Computed values

- film of cubic cobalt aluminide (110) on orthorhombic InGaN2 (100) [wurtzite (11-20)]: r²SCAN+rVV10 (remark: this method failed a lab check: work of separation) work of separation 2.22 J/m²
- iridium (111) on a Ta-ended tantalum diboride (0001) substrate: r²SCAN+rVV10 (remark: this method failed its lab check) work of separation 6.51 J/m², work of adhesion (at most twice the metal's surface energy) 5.81 J/m², contact angle 0 degrees
- film of B2 ErMg (110) on cubic boron phosphide (110): r²SCAN+rVV10 (remark: this method failed a lab check: work of separation) work of separation 2.97 J/m²
- iridium (001) on a tungsten trioxide (001) substrate: r²SCAN+rVV10 (remark: this method failed a lab check: a work of adhesion's change between two substrates) work of separation 0.86 J/m², work of adhesion (at most twice the metal's surface energy) 0.86 J/m², contact angle 139 degrees
- Fm-3m MgO(100) on P42/mnm GeO2(100): r²SCAN+rVV10 work of separation 0.84 J/m², shortest distance across 1.97 Å, interface dipole -3.08 eV
- film of tetragonal tin (110) on orthorhombic germanium selenide (100): r²SCAN+rVV10 (remark: this method failed a lab check: work of separation) work of separation 0.47 J/m²
- film of tetragonal AlGaAs2 (100) [zincblende (110)] on tetragonal mercuric iodide (001): r²SCAN+rVV10 work of separation 0.73 J/m², shortest distance across 2.52 Å, interface dipole -0.15 eV
- film of α2-Ti3Al (10-10) on orthorhombic As2SO6 (001): r²SCAN+rVV10 (remark: this method failed a lab check: work of separation) work of separation 3.07 J/m²